| crystal | system | theory | result |
|---|---|---|---|
| hcp Ti | (0001) surface, 20.4 Å slab | DFT (LDA) | density of states within about 0.2 eV of the Fermi level 1.299 states/eV per atom |
| delta′-LiAl3 | - | PBE+D2 | density of states within about 0.2 eV of the Fermi level 0.311 states/eV per atom; mean Fermi velocity 12.02 10⁵ m/s |